Calculated properties

According to DFT-r2SCAN, La2PdPtO6 in C2/m has a distance to the convex hull of 58 meV per atom, a cohesion energy of 5.66 eV atom⁻¹, a crystal density of 8.27 g/cc and a formation energy per atom including spin-orbit coupling of -2.201 eV atom⁻¹.
According to r2SCAN+U, Cd2NpMoO8 in Cmmm has a distance to the convex hull of 78 meV per atom and a crystal density of 7.11 g/cc.